Calculated properties

We ran r2SCAN+U+rVV10 on C4H20MnN2O10S2 (P-1) and found that its occupation n_2p per C atom is 2.8, its C 2p-band center vs. VBM (occupied states) is -6.40 eV, its occupation n_2p per O atom is 5.0, its O 2p-band center vs. VBM (occupied states) is -4.21 eV, its occupation n_3p per S atom is 2.1 and its S 3p-band center vs. VBM (occupied states) is -5.41 eV.

When Ag3Ru2La4 (C2/c) is calculated with r2SCAN, the occupation n_5d per La atom is 2.1, the mean energy of the filled lanthanum 5d states measured from the Fermi level is -2.04 eV, the occupation n_4f per La atom is 0.2, the mean energy of the filled lanthanum 4f states measured from the Fermi level is -1.86 eV, the occupation n_4d per Ru atom is 7.4 and the mean energy of the filled ruthenium 4d states measured from the Fermi level is -2.28 eV.

When Fr2CrBr4 (I4/mmm) is calculated with r2SCAN+U+rVV10, the occupation n_3d per Cr atom is 4.6, the mean energy of the filled chromium 3d states measured from the Fermi level is -2.61 eV, the occupation n_4p per Br atom is 5.6 and the mean energy of the filled bromine 4p states measured from the Fermi level is -3.53 eV.

When SrIr2 (P63/mmc) is calculated with r2SCAN, the occupation n_5d per Ir atom is 8.1 and the mean energy of the filled iridium 5d states measured from the Fermi level is -2.57 eV.